Simulation summary

## cubic diamond (C), substitutional Hf (Hf_C), electrically neutral
HSE06 hybrid DFT results
remark: from a small supercell, whose images affect the defect strongly
Hf-C bond length (3 nearest C atoms): 1.86 Å
longitudinal force constant ΦL(Hf–C) for the 3 C atoms nearest to Hf: 39.9 eV/Å²
4th shortest Hf–C interatomic distance: 2.09 Å
bond-stretching force constant k between Hf and its 4th closest C atom: 18.1 eV/Å²

## 4H-SiC, Hf on the C site (Hf_C), 4H polytype, hexagonal C site, charge state +2, Hf relaxed off-center, resembling a vacancy-interstitial pair
r2SCAN meta-GGA results
d(Hf–C) for the 3rd–4th closest C atoms among the neighbours of Hf and of its original site: 2.46 Å
k_stretch(Hf–C) for the 3rd–4th closest C to Hf among those adjacent to it or to its initial site: 2.9 eV/Å²
Hf–Si distance (4th nearest Si among the neighbors of Hf and of its original site): 3.15 Å
radial force constant for the 4th shortest Hf–Si contact (counting Si atoms neighbouring Hf or its unrelaxed site): -0.3 eV/Å²